When amorphous As35Se41Te24 is calculated with DFT-r2SCAN (remark: a learned potential made the glass), the static k value is 18.2. We ran DFT-r2SCAN on amorphous Ni62Pd31P7 (remark: a learned potential made the glass) and found that its material density is 9.751 g/cm^3, its CN_avg is 12.1 and its mean bond distance is 2.563 Å. We ran r²SCAN+rVV10 on non-crystalline aluminum lanthanum yttrium oxynitride (Al0.82La0.1Y0.08O0.879N0.414) (remark: a learned potential made the glass) and found that its material density is 3.757 g/cm^3, its tensile modulus is 150 GPa, its average coordination number of the cations is 4.65, its mean bond distance is 1.993 Å and its formation energy relative to the pure elements is -2.67 eV atom⁻¹. We ran r²SCAN+rVV10 on non-crystalline Hf0.86Si0.08Al0.06Ox (remark: a learned potential made the glass) and found that its material density is 8.589 g/cm^3, its tensile modulus is 141 GPa, its average coordination number of the cations is 6.13, its mean bond distance is 2.069 Å and its formation energy relative to the pure elements is -3.63 eV atom⁻¹. When amorphous Y41Zr38Hf21 oxide is calculated with r²SCAN with HSE06's shift (remark: a learned potential made the glass), the calculated Tauc gap energy E_T is 5.28 eV and the refractive index at 633 nm is 2.070. We ran r²SCAN with HSE06's shift on non-crystalline Se0.62Ge0.24As0.14 (remark: a learned potential made the glass) and found that its refractive index at 1550 nm is 2.635. When non-crystalline Hf0.88La0.12Ox is calculated with r²SCAN with HSE06's shift (remark: a learned potential made the glass), the calculated Tauc gap energy E_T is 5.48 eV and the refractive index at 633 nm is 2.083. When amorphous Hf91La9 oxide is calculated with r²SCAN with HSE06's shift (remark: a learned potential made the glass), the calculated Tauc gap energy E_T is 5.55 eV and the refractive index at 633 nm is 2.088. When non-crystalline Si0.6B0.2P0.2Ox is calculated with r²SCAN+rVV10 (remark: a learned potential made the glass), the material density is 2.179 g/cm^3, the tensile modulus is 43.9 GPa, the average coordination number of the cations is 3.83, the mean bond distance is 1.566 Å and the formation energy relative to the pure elements is -2.72 eV atom⁻¹. We ran r²SCAN with HSE06's shift on non-crystalline Zn0.59In0.26Sn0.09Ga0.06Ox (remark: a learned potential made the glass) and found that its refractive index at 633 nm is 2.120. When non-crystalline Si0.6H0.33O0.07 (density 1.896 g/cm³) is calculated with DFT-r2SCAN (remark: a learned potential made the glass), the static k value is 8.41. When non-crystalline Sn0.56In0.27Si0.12Hf0.05Ox is calculated with r²SCAN+rVV10 (remark: a learned potential made the glass), the material density is 6.361 g/cm^3, the tensile modulus is 113 GPa, the average coordination number of the cations is 5.63, the mean bond distance is 2.058 Å and the formation energy relative to the pure elements is -1.99 eV atom⁻¹. We ran DFT-r2SCAN on amorphous Hf54La46 oxynitride with 14% N (remark: a learned potential made the glass) and found that its static k value is 22.3. When non-crystalline Ta0.39Zr0.38Hf0.23Ox is calculated with r²SCAN with HSE06's shift (remark: a learned potential made the glass), the calculated Tauc gap energy E_T is 4.87 eV and the refractive index at 633 nm is 2.146. When non-crystalline silicon germanium oxide (Ge/(Si+Ge) = 0.21) is calculated with DFT-r2SCAN (remark: a learned potential made the glass), the static k value is 4.20. When amorphous Sb23Ge9Te63Se5 is calculated with r²SCAN+rVV10 (remark: a learned potential made the glass), the material density is 5.699 g/cm^3, the tensile modulus is 20.9 GPa, the CN_avg is 2.61, the mean bond distance is 2.813 Å and the formation energy relative to the pure elements is 0.0165 eV atom⁻¹. We ran r²SCAN+D3 on non-crystalline Se0.402Ge0.4Te0.198 (remark: a learned potential made the glass) and found that its calculated band gap excluding tail states is 1.26 eV. We ran r²SCAN with HSE06's shift on non-crystalline Se0.54Ge0.3Sb0.16 (remark: a learned potential made the glass) and found that its refractive index at 1550 nm is 3.321. We ran r²SCAN with HSE06's shift on non-crystalline Zr0.84Ti0.09Ta0.07Ox (remark: a learned potential made the glass) and found that its calculated Tauc gap energy E_T is 4.61 eV and its refractive index at 633 nm is 2.212. When amorphous Hf85Ta10Al5 oxide is calculated with DFT-r2SCAN (remark: a learned potential made the glass), the static k value is 17.7. When amorphous Hf52Y21Zr16Si11 oxide is calculated with DFT-r2SCAN (remark: a learned potential made the glass), the static k value is 18.2. When amorphous La37Hf34Al29 oxide is calculated with r²SCAN with HSE06's shift (remark: a learned potential made the glass), the calculated Tauc gap energy E_T is 5.60 eV and the refractive index at 633 nm is 1.969. When non-crystalline SiH (atomic ratio Si:H = 63:37, density 2.088 g/cm³) is calculated with DFT-r2SCAN (remark: a learned potential made the glass), the static k value is 11.5. When non-crystalline Hf0.64Ta0.19Sc0.12Ti0.05Ox is calculated with DFT-r2SCAN (remark: a learned potential made the glass), the static k value is 18.7.